Calculated properties

TaNb₃Ru₂ (Cmmm) | r²SCAN | colour parameter L*: 85 | CIELAB red-green coordinate a*: -1 | CIELAB b* (+ yellow, − blue): 4 | metric chroma C*ab: 4
La₂Pd₂Zn₁₅ (R3̄m) | r²SCAN | Vzz at the La nucleus: -2.12 ×10²¹ V/m² | lanthanum electric field gradient (EFG) asymmetry parameter: 0.00 | La quadrupolar coupling constant CQ (absolute value): 10.6 MHz | highest-frequency La NQR line: 2.26 MHz | Vzz at the Pd nucleus: 3.13 ×10²¹ V/m² | palladium electric field gradient (EFG) asymmetry parameter: 0.00
Mg₂AuZn₆ (C2/m) | r²SCAN | ΔEf: -0.17 eV/atom
ScHf₃Ti₂ (P6̄2m) | r²SCAN | d ln μ/d ln V of the magnetic moment μ: 5.41 | K: 91.3 GPa